{"compound": "Sr2V3O9", "space_group": "Cc", "method": "DFT (r2SCAN)", "shear modulus G [GPa]": 40, "Young modulus [GPa]": 105}
{"compound": "Rh5InAl4", "space_group": "P4/mmm", "method": "DFT (r2SCAN)", "shear modulus G [GPa]": 103, "Young modulus [GPa]": 264}
{"compound": "Ge5Te6", "space_group": "C2/m", "method": "hybrid DFT (HSE06)", "calculated E_gap [eV]": 0.29}
{"compound": "Cu8KAs4", "space_group": "#87", "method": "DFT (r2SCAN)", "cell volume per atom [Å³ per atom]": 16.4}